Computed values

Crystal & Case & Functional & Remark & Electron affinity E$_{vac}$ − E$_{C}$ (bulk E$_{C}$, avg. of both faces) [eV] \\
\hline
a free-standing (110) film of 8 cation layers cut from polar orthorhombic (Pca21) ZrO2 & polar axis c, with 2 H2O taken up on each face per 37 Å² cell & one-shot HSE06 on r2SCAN+rVV10 orbitals and geometries & not checked against measurements; sensitive to the arrangement of H; the k-mesh can miss a band edge & 1.81 \\